Computed values

Q: What does r²SCAN give for the (010) surface of Sr2Ag2Ge [C2/c] (6.0 Å film)?
A: The surface energy is 0.74 J/m².

Task: estimate the GGA-PBEsol result for the (100) surface of Cs2GeF2Cl4 [I4/mmm] (7.0 Å film).
Answer: surface energy 0.09 J/m²

Task: estimate the r²SCAN result for the (101) surface of Sr2Sb2Te [No. 139] (slab thickness = 8.3 Å).
Answer: surface energy 0.37 J/m²

Q: What does GGA-PBEsol give for the (110) surface of Hf3Cr2N5 [No. 139] (slab thickness = 8.8 Å)?
A: The surface energy is 1.43 J/m².

Task: estimate the LDA result for the (001) surface of rutile magnesium difluoride (slab thickness = 13.8 Å).
Answer: surface energy 1.39 J/m²

Task: estimate the MACE-MPA-0 (machine-learned potential) result for the (100) surface of SrCaHgP2 [No. 36] (slab thickness = 8.5 Å).
Answer: surface energy 0.83 J/m²

Q: What does GGA-PBEsol give for the (110) surface of Ti2MoFe [No. 123] (slab thickness = 8.5 Å)?
A: The surface energy is 2.63 J/m².

Q: What does r²SCAN give for the (11-20) surface of InAl2BAs4 [No. 160] (slab thickness = 7.9 Å)?
A: The surface energy is 0.49 J/m².

Task: estimate the r²SCAN+SOC result for the (10-10) surface of Hf2AlN MAX phase (slab thickness = 13.7 Å) (remark: doubtful: it includes the strain energy of another functional's geometry).
Answer: surface energy 2.56 J/m²

Q: What does r²SCAN give for the (110) surface of Ag4Zn2Ga5 [No. 12] (slab thickness = 8.7 Å)?
A: The surface energy is 0.65 J/m².

Q: What does PET-OMat-S (machine-learned potential) give for the (110) surface of Mg3La4Sc [P4/mmm] (8.2 Å film)?
A: The surface energy is 0.68 J/m².

Q: What does r²SCAN+rVV10 give for the (11-20) surface of LuCuO2 [No. 166] (slab thickness = 6.8 Å)?
A: The surface energy is 1.33 J/m².